Simulation summary

When a neutral Nb vacancy in VNbO4 (P21) (36-atom cell, from the pure elements) is calculated with r2SCAN (remark: doubtful: it includes the strain energy of another functional's geometry), the formation energy E_f is 5.57 eV. When a gallium dopant on a silicon site (Ga(Si)) (site 3 of 3) in monoclinic SiO2 (silicon dioxide) (C2, monoclinic) (substituted fraction x = 1/8) is calculated with r2SCAN0, the calculated widest DOS gap near the Fermi level E_F is 6.469 eV, the calculated HOMO-LUMO gap is 1.043 eV, the total spin magnetic moment of the cell is 1 μ_B and the max. atomic spin moment m_s is 0.243 μ_B. Experimentally, undoped SiO2 (phase not stated) has a band gap of 9.0 eV (indirect).